DFT results

| formula | space group | case | method | result |
|---|---|---|---|---|
| SrCa₃Te₂S₂ | Cmmm | - | r2SCAN+D3(BJ)-ATM | average volume per atom 28.7 Å3/atom |
| Ti₃SSe₅ | P3m1 | - | r2SCAN+rVV10 | D(E) averaged from about 0.2 eV below to about 0.2 eV above EF 0.232 states/eV per atom; GH 25.67 GPa; E_Hill 62.53 GPa; elastic stiffness c11 124.4 GPa; elastic stiffness c12 27.93 GPa; elastic stiffness c13 11.62 GPa |
| ordered In₂.₅Ga₀.₅S₄ | I-4 | at 8 GPa | PBEsol | D(E) averaged from about 0.4 eV below to about 0.4 eV above EF 0.229 states/eV per atom |
| Ge3Bi2S6 | R3m | - | r2SCAN+rVV10 | D(E) averaged from about 0.4 eV below to about 0.4 eV above EF 0.175 states/eV per atom |
| CsVOBrCl₃ | P1 | - | PBEsol | GH 3.88 GPa; E_Hill 10.06 GPa; highest zone-center phonon frequency of the computed cell 1043 cm-1; mixing energy relative to CsVOCl₄ and CsVOBr₄ in the C2 structure 1.579 meV per atom; Hill-averaged Poisson ratio 0.295; longitudinal acoustic velocity (polycrystalline average) 2.025 km/s |
| Ba2SeH2 | P-3m1 | - | r2SCAN+D4 | εs 9.9 |
| B2AsSb | R3m | +3% uniaxial strain along [1-100] | GW (G₀W₀@HSE06) | theoretical band gap 1.16 eV |
| CaZn₄S₅ | I-4m2 | in the CaZn₄Se₅ lattice | HSE06 | theoretical band gap 2.68 eV |